1. Sr2HfZrO6 in No. 87: DFT (PBEsol) (remark: doubtful) hole effective mass (harmonic mean over directions) 2.551 m_0
2. Al4PAs2Sb in Pmm2, +3% biaxial strain in the (001) plane: DFT (PBEsol) (remark: doubtful) hole effective mass (harmonic mean over directions) 0.407 m_0
3. MgTeO4 in No. 63: DFT (PBEsol) (remark: doubtful) hole effective mass (harmonic mean over directions) 2.608 m_0
4. GaAl4Sb5 in I-4: RPBE hole effective mass (harmonic mean over directions) 0.143 m_0
5. La3Al3N2O6 in No. 8, uniaxial [010] strain of -1.5%: DFT (PBEsol) hole effective mass (harmonic mean over directions) 3.701 m_0, strain energy Es 1.865 meV atom⁻¹, σ (uniaxial, tension positive) -2.571 GPa
6. InGaAlN3 in No. 156: DFT-LDA hole effective mass (harmonic mean over directions) 0.587 m_0
7. K5LiS6 in No. 38: DFT (PBEsol) hole effective mass (harmonic mean over directions) 2.147 m_0
8. AlInPAs in R3m, +1.6% biaxial strain in the (11-20) plane, other dimensions held: DFT (PBE) hole effective mass (harmonic mean over directions) 0.151 m_0, strain energy Es 5.830 meV atom⁻¹, mean in-plane stress σ∥ (positive = tensile) 2.284 GPa
9. Bi2Sb2S3Te3 in No. 8, (010) in-plane biaxial strain of -1%: PBE+D3(BJ) hole effective mass (harmonic mean over directions) 0.143 m_0, strain energy Es 1.306 meV atom⁻¹, mean in-plane stress σ∥ (positive = tensile) -0.728 GPa
10. PbTi2SnO6 in No. 123, at 3 gigapascals: TPSS hole effective mass (harmonic mean over directions) 0.385 m_0
11. Mg2SnSiP4 in No. 5: DFT (PBE) hole effective mass (harmonic mean over directions) 0.339 m_0
12. RbGeBrI2 in No. 8: DFT (PBEsol) hole effective mass (harmonic mean over directions) 0.123 m_0
13. MgCd3S2Se2 in No. 156: SCAN hole effective mass (harmonic mean over directions) 0.422 m_0
14. Li2SbNbO6 in No. 148, uniaxial ε_[11-20] = +2%, ε⊥ = 0: r2SCAN meta-GGA hole effective mass (harmonic mean over directions) 2.172 m_0
15. Mg3S2Se in No. 187: DFT-LDA hole effective mass (harmonic mean over directions) 0.514 m_0
16. In2Al8P5Sb5 in No. 8, uniaxial ε_[010] = +4.5%, ε⊥ = 0: r2SCAN meta-GGA hole effective mass (harmonic mean over directions) 0.348 m_0, strain energy Es 18.46 meV atom⁻¹, σ (uniaxial, tension positive) 4.936 GPa
17. Ta2O5 in Cm, +4.5% shear strain between [010] and [001]: DFT (PBEsol) (remark: doubtful) hole effective mass (harmonic mean over directions) 2.349 m_0
18. InGa3N4 in Cm, -1% biaxial strain in the (100) plane: DFT-LDA hole effective mass (harmonic mean over directions) 0.293 m_0
19. KLuHf2O6 in No. 25: DFT (PBE) (remark: doubtful) hole effective mass (harmonic mean over directions) 1.909 m_0
20. Hg2Mg3S4Se in R3m: PW91 hole effective mass (harmonic mean over directions) 0.251 m_0
21. TaNbO5 in No. 11, +2.25% [100]/[010] shear strain: DFT (PBE) hole effective mass (harmonic mean over directions) 2.245 m_0
22. Pb3Zr2SnO9 in No. 123, at 4 gigapascals: r2SCAN meta-GGA (remark: doubtful) hole effective mass (harmonic mean over directions) 1.669 m_0
23. In3GaO6 in R32: PBE+D3(BJ) (remark: doubtful) hole effective mass (harmonic mean over directions) 1.651 m_0
24. cubic perovskite BaTiO3, (001) in-plane biaxial strain of +1.5%: DFT (PBEsol) (remark: doubtful) hole effective mass (harmonic mean over directions) 1.122 m_0